Calculated properties

bare Cu(111), surface Cu atom (bonded to 9 Cu, and to Cl and Ta of the adsorbate; 0.1 Å above the adsorbate-free surface's top heavy atom) beside intact adsorbed TaCl5, coverage 1.14 per nm²; PBEsol ΔSCF on r2SCAN+rVV10 geometries (remark: its lab check passed, but had no case like this); Cu 2p3/2 XPS peak position on a Fermi-referenced binding-energy scale calibrated with one measured line 932.79 eV; copper 2p3/2 core-electron binding energy shift (ΔCEBE) from the same level in the substrate -0.02 eV